Simulation summary

LaCrOS2 (Pnma) | r²SCAN+rVV10 | modulus of elasticity in shear: 55 GPa | Young's modulus of elasticity: 140 GPa
Zr2Pd2Ag (I4/mmm) | DFT-r2SCAN | modulus of elasticity in shear: 49 GPa | Young's modulus of elasticity: 132 GPa
Ga7Ti8IrF48 (P-1) | r²SCAN+U | modulus of elasticity in shear: 33 GPa | Young's modulus of elasticity: 73 GPa
wurtzite-derived Zn3WN4 | r²SCAN+rVV10 | modulus of elasticity in shear: 65 GPa | Young's modulus of elasticity: 174 GPa
Mg3Rh2Cu (P-3m1) | r²SCAN+rVV10 | modulus of elasticity in shear: 62 GPa | Young's modulus of elasticity: 157 GPa
AgCu3Ga4Te8 (P1) | r²SCAN+rVV10 | modulus of elasticity in shear: 25 GPa | Young's modulus of elasticity: 65 GPa
Rh2O3 (R-3c) | DFT-r2SCAN | modulus of elasticity in shear: 112 GPa | Young's modulus of elasticity: 293 GPa
ordered TlTe0.5S1.5 (Pnma) | r²SCAN+rVV10 | modulus of elasticity in shear: 9 GPa | Young's modulus of elasticity: 25 GPa
Cs2Pd3S4 (Fmmm) | DFT-r2SCAN | modulus of elasticity in shear: 11 GPa | Young's modulus of elasticity: 28 GPa
CoSbSe (P2/m) | r²SCAN+rVV10 | modulus of elasticity in shear: 61 GPa | Young's modulus of elasticity: 153 GPa
one-dimensional long-period superstructure PdCu3 (P4/mmm) | DFT-r2SCAN | modulus of elasticity in shear: 58 GPa | Young's modulus of elasticity: 156 GPa
ZnNiAl4O8 (F-43m) | r²SCAN+U | modulus of elasticity in shear: 82 GPa | Young's modulus of elasticity: 219 GPa